First-principles data

Compound	Case	Method	Remark	Result
amorphous 4:1:1 indium-gallium-zinc oxide	In atom (bonded to 5 O at 2.06 to 2.23 Å), pristine, quenched model 7	HSE06 on r2SCAN geometries	such values missed their lab check, which had only other elements; a learned potential made the glass	¹¹⁵In C_Q 199 MHz
shorted FeCAP made of (111)-oriented Pca21 HfO₂ and Ru(0001) electrodes	6 cation planes thick, hcp Ru strained to fit the film, abrupt single-domain model, polarization counted from cubic fluorite, polarized from bottom to top, with one O vacancy just under cation plane 2 from the bottom (by its place in the cubic fluorite), on a site that is fourfold in the bulk, one per 45 Å², neutral cell	r2SCAN+rVV10	not checked against measurements	nearest O-to-vacancy distance (relaxed) 2.19 Å; nearest Hf-to-vacancy distance (relaxed) 2.23 Å
gaseous SiClBr2I	name: dibromochloroiodosilane	binary-encounter-Bethe (BEB) theory on G0W0 levels//ωB97X-D3(BJ)	not checked against measurements	Maxwellian electron-impact ionization rate coefficient at Te = 2 eV 5.9e-16 m³/s; Maxwellian electron-impact ionization rate coefficient at Te = 3 eV 5e-15 m³/s; Maxwellian electron-impact ionization rate coefficient at Te = 5 eV 3.2e-14 m³/s; Maxwellian electron-impact ionization rate coefficient at Te = 10 eV 1.6e-13 m³/s
initially clean Mo(110) with 3.6 N atoms added per nm²	recoil ejection of N from the surface, N knocked outward at 0° to the surface normal, no atom higher, 3 N-Mo bonds to the substrate, 0.84 nm² supercell at 0 K	r2SCAN molecular dynamics	this method missed its lab check on differences between elements' cohesive energies	minimum recoil energy for ejection 7.11 eV; recoil threshold energy normalised by the frozen-atom removal energy 1.03
O diffusion along the coincidence-site-lattice interface between W(110) and N-terminated TiN(111)	14:13 lattice match, 0.8° rotation, strains of 0.8% and -2.2% in TiN	DFT (PBEsol)	the same calculation in r2SCAN missed its lab check; an idealized interface	segregation energy from the energetically most favorable site in bulk tungsten (negative if exothermic) -2.32 eV
fully OH-capped Si(111) (1:1 ratio of OH to top-layer Si)	etch step (*Si)3Si(OH) + HF(g) + HF(g) → (*Si)2SiF(OH) + *SiH + HF(g) (HF breaking the Si-Si back bond, with a second HF as the proton's relay), in-plane cell area of 1.15 nm²	HSE06-D3(BJ)//r2SCAN+rVV10 with a ωB97M-V cluster correction	not checked against measurements	combined adsorption energy E_ads of both molecules in the pre-reaction complex (negative if favourable) -1.49 eV; reaction energy from separated reactants to separated products -0.63 eV; E(adsorbed products) − E(separated reactants) -1.05 eV
bare, unpassivated (1̄11) surface of the monoclinic polymorph of HfO₂	F atom (bonded to Si; F-Si 1.58 Å) of intact adsorbed SiF4, adsorbed at a surface density of 0.76 × 10¹⁴ per cm²	r2SCAN ΔSCF on r2SCAN+rVV10 geometries	not checked against measurements; at best metastable, as a reacted form is lower	chemical shift ΔEb of the fluorine 1s binding energy relative to fluorine bonded to silicon in SiF₄ vapour -2.98 eV; initial-state component of the F 1s binding energy shift with respect to F bound to Si in gaseous SiF₄ -1.65 eV; F 1s BE shift due to final-state effects, referenced to F bound to Si in SiF₄ vapor -1.33 eV
cyclo[CCHCH₂CH₂CHCHCHCH]* on Al/Cu-terminated θ CuAl₂ (101)	-	rev-vdW-DF2	this method missed its lab check	energy of formation from CH₄(g) and H₂(g) 8.46 eV
Sr,W-codoped polar orthorhombic ZrO₂ (Pca2₁) with 6.25% Sr and 6.25% W on the cation sites	unstressed, one Zr₂₈Sr₂W₂O₆₄ special quasi-random structure, single-domain, long axis labelled 1, positive 3 along the polarization relative to the fluorite parent phase	DFT (r2SCAN)	not checked against measurements	elastic stiffness C44 74 GPa; elastic stiffness C55 56 GPa; elastic stiffness C66 100 GPa
Si–O cleavage reaction Si(CH₃)₂(OH)–OSiH₃ + HF + HCl in water (cluster model of low-k OSG)	microsolvated by 3 additional H2O, c(preassociated etchant) = 1 mol/L, associative path	r2SCAN-D4/SMD//B3LYP-D4	this method missed its lab check; in ωB97M-V/SMD it lies below a neighboring minimum, so is no barrier from that side	relative Gibbs energy of TS3 (Si-O scission and H transfer, 25 °C, separated reactants = 0) 57.5 kJ mol⁻¹
reaction Ni(CH2CHCH2)(Cp)* → Ni(Cp)* + CH2CHCH2* on Ni-terminated δ-Ni2Si(100) (axes b < a < c) precovered with 13.4 Si per nm²	A = 1.05 nm²	r2SCAN+rVV10//rev-vdW-DF2	the same calculation in rev-vdW-DF2 missed its lab check on clean surfaces' barriers; the surface itself rearranges; the top lies below the separated reactants or products	activation energy (Ea) relative to the adsorbed reactant state -0.16 eV; apparent activation energy relative to the gas-phase reactant -2.75 eV
amorphous 2:3:1 indium-gallium-zinc oxide	O atom (bonded to 2 In and 1 Zn; 2.97 Å from the defect) at an O vacancy (charge 0; the missing O was bonded to 2 Ga and 1 Zn; nearest metals Ga at 0.9 Å, Ga at 2.0 Å, Zn at 2.2 Å, Zn at 2.9 Å and Ga at 3.2 Å)	DFT (r2SCAN)	such values missed their lab check; a learned potential made the glass; includes a lasting rearrangement of the glass	C_Q(¹⁷O) 5.94 MHz; quadrupolar asymmetry parameter ηQ 0.43
transition state of the gas-phase silylation NiCp(NO) + SiH4 → Ni(SiH3)(NO) + CpH	singlet PES	ωB97X-D3(BJ)	spin-contaminated	absolute value of the imaginary frequency 956 1/cm; additional inter-reactant Ni–H bond distance 1.52 Å; bond order (Mayer) of the additional Ni···H bonding interaction between the reactants 0.50; overall charge on the first reactant's atoms by Hirshfeld (stockholder) partitioning 0.11 e; unsigned net spin population on reactant 1's atoms 0.02
amorphous In-Zn mixed oxide with a molar In-to-Zn ratio of 1:5	O atom (bonded to 4 Zn; 2.57 Å from the defect) at an O vacancy holding one H (charge +1; as H on metal; the missing O was bonded to 2 In and 2 Zn; nearest metals Zn at 2.0 Å, Zn at 2.0 Å, In at 2.2 Å, In at 2.9 Å and Zn at 3.2 Å)	DFT (r2SCAN)	not checked against measurements; a learned potential made the glass; without the cell's charged background, about 0.2 eV higher per unit of positive charge; with the core hole its sign may differ	initial-state ΔBE(O 1s) vs. the O mean in the defect-free film -0.01 eV; initial-state chemical shift of the O 1s XPS binding energy from the same atom's defect-free value 0.32 eV
initially bare 4H-SiC(11-20), after adsorbing 14.9 Cl per nm²	removal of one surface atom as SiCl3(g), 1.07 nm² cell	rev-vdW-DF2//r2SCAN+rVV10	not checked against measurements; a rebuilt layer, which a real surface needn't reach; an upper bound	E_removal (easiest site found, any ligands from the surface) 4.87 eV
aqueous reaction H2O + H16GeO2Si9 (SMILES [OH][Ge]1([OH])[SiH]2[SiH2][SiH]3[SiH2][SiH]([SiH2]2)[SiH2][SiH]1[SiH2]3) → H18GeO3Si9 (SMILES [OH][Ge]([OH])([OH])[SiH]1[SiH2][SiH]2[SiH2][SiH2][SiH2][SiH]([SiH2]2)[SiH2]1)	1 M undissociated species in pure water, implicit solvent only	r2SCAN-D4/SMD//B3LYP-D4	checked against only a few measurements	free-energy change ΔG from reactants to products at 25 °C 5.4 kJ mol⁻¹